DFT results

We ran WC on PdCuS2 (Pmna, no. 53) (lattice fixed to that of PtCuS2) and found that its DOS within ~0.2 eV of E_F is 0.289 states/eV per atom.
We ran BEEF-vdW on Ti4C2AsSe (P-6m2, no. 187) and found that its DOS within ~0.2 eV of E_F is 0.489 states/eV per atom.